According to r²SCAN, KUO2(NO3)3 (space group #15) has an electrons per atom (filled shells, N 2p) of 1.8, a band centre from the valence band top (filled shells, N 2p) of -7.31 eV, an electrons per atom (filled shells, O 2p) of 4.4 and a band centre from the valence band top (filled shells, O 2p) of -2.54 eV.
According to r²SCAN, Mn2TaGa (space group Fm-3m) has an electrons per atom (filled shells, Ga 4p) of 2.8 and a band centre from the Fermi level (filled shells, Ga 4p) of -3.43 eV.
According to r²SCAN+U, the manganese protactinium oxide Mn2PaO6 (space group #139) has an electrons per atom (filled shells, O 2p) of 4.8 and a band centre from the Fermi level (filled shells, O 2p) of -3.17 eV.
At the r²SCAN+U level, FeGa2SnO6 (space group P1) shows an electrons per atom (filled shells, Fe 3d) of 6.2, a band centre from the valence band top (filled shells, Fe 3d) of -3.31 eV, an electrons per atom (filled shells, Ga 4s) of 0.5, a band centre from the valence band top (filled shells, Ga 4s) of -7.69 eV, an electrons per atom (filled shells, Ga 4p) of 0.8 and a band centre from the valence band top (filled shells, Ga 4p) of -5.61 eV.
At the r²SCAN+rVV10 level, ordered Cs0.5Li0.5Cl (space group #129) shows an electrons per atom (filled shells, Cs 5p) of 6.0, a band centre from the valence band top (filled shells, Cs 5p) of -5.94 eV, an electrons per atom (filled shells, Cl 3p) of 5.8 and a band centre from the valence band top (filled shells, Cl 3p) of -0.93 eV.
At the r²SCAN level, the Tm-Pd-In compound Tm5Pd2In4 (space group #55) shows an electrons per atom (filled shells, In 5p) of 2.3 and a band centre from the Fermi level (filled shells, In 5p) of -2.37 eV.
According to r²SCAN, the Ca-La-Ga compound CaLa3Ga4 (space group #123) has an electrons per atom (filled shells, La 5d) of 2.2, a band centre from the Fermi level (filled shells, La 5d) of -1.97 eV, an electrons per atom (filled shells, La 4f) of 0.2, a band centre from the Fermi level (filled shells, La 4f) of -0.96 eV, an electrons per atom (filled shells, Ga 4s) of 1.3 and a band centre from the Fermi level (filled shells, Ga 4s) of -5.86 eV.
At the r²SCAN level, the zirconium iron arsenide Zr2FeAs (space group #11) shows an electrons per atom (filled shells, Zr 4d) of 3.1, a band centre from the Fermi level (filled shells, Zr 4d) of -1.97 eV, an electrons per atom (filled shells, Fe 3d) of 6.7, a band centre from the Fermi level (filled shells, Fe 3d) of -2.28 eV, an electrons per atom (filled shells, As 4s) of 1.5 and a band centre from the Fermi level (filled shells, As 4s) of -12.00 eV.